Computed values

triclinic NaH₂BS₃O₁₂ (P1) / r2SCAN+rVV10 / magnetic moment per atom: 0.0 μ_B/atom
alpha-MgSO₄ / HSE / calculated band-gap energy: 7.8 eV
orthorhombic NaAs (P2₁2₁2₁) / r2SCAN+rVV10 / B0: 27 GPa
TlY5Se8 (I-4) / r2SCAN+rVV10 / crystal density: 6.27 g/cc / E_coh per atom: 5.22 eV per atom
Sc3Pd2Pt4Ga3 (P-3m1), no spin / GGA-PBE / crystal density: 11.27 g/cc / E_coh per atom: 5.09 eV per atom / D(EF): 0.48 per eV per atom
RbNbO3 (P4mm) / r²SCAN / B0: 62 GPa
tetragonal SrCu₄Sn₂ (I4/mcm) / r²SCAN / magnetic moment per atom: 0.0 μ_B/atom
orthorhombic Cs₃AuSn₄ (Imm2) / r²SCAN / crystal density: 4.98 g/cc / energy above the convex hull of competing phases: 27 meV/atom / E_coh per atom: 2.71 eV per atom
CuZnPS4 (I-4) / HSE / calculated min. direct gap: 3.16 eV
Cs2NiPdF6 (P4/mmm) / r2SCAN+U / calculated band-gap energy: 1.7 eV
MnZnP (P4/nmm) / r²SCAN / formation energy per atom: -0.3 eV per atom
trigonal Cs₂LiVF₆ (P3̄m1) / r2SCAN+U (remark: the magnetic order is undecided) / magnetic moment per atom: 0.2 μ_B/atom
hexagonal V₅Pd (P6₃22) / GGA-PBE / cell volume per atom: 14 A^3/atom
spinel MgCo₂O₄ / r2SCAN+U / crystal density: 5.18 g/cc
orthorhombic DyNiB₄ (Imma) / GGA-PBE / formation energy per atom: -0.5 eV per atom
perovskite RbPdF₃ / GGA-PBE / formation energy per atom: -1.9 eV per atom
orthorhombic CuGaSe₂ (Pmc2₁) / HSE / formation energy per atom: -0.6 eV per atom; vs experiment: CuGaSe2 (I-42d): formation enthalpy -316.6 kJ/mol
rhombohedral Li₃Mg₅SnBi₃ (R3m) / HSE / formation energy per atom: -0.5 eV per atom
LaNi3Pt2 (Cmmm) / r²SCAN / magnetic moment per atom: 0.3 μ_B/atom
tetragonal BaPtSi₃ (I4mm) / the learned potential PET-MAD (at r2SCAN's structures) / MLIP formation energy: -0.661 eV per atom / energy above the convex hull of other compositions from a machine-learning potential: 12 meV/atom / ML-potential pressure P at the DFT lattice parameters: 0.0 GPa
trigonal Cs₂HfF₆ (P3̄m1) / PBE0 / formation energy per atom: -3.6 eV per atom
rhombohedral HgCrF₆ (R3̄) / r2SCAN+U / formation energy per atom: -2.3 eV per atom
rhombohedral MgFe₂Cr₃O₈ (R3̄m) / r²SCAN / cell volume per atom: 10 A^3/atom
orthorhombic LiBeN (Pnma) / r2SCAN+rVV10 / formation energy per atom: -1.0 eV per atom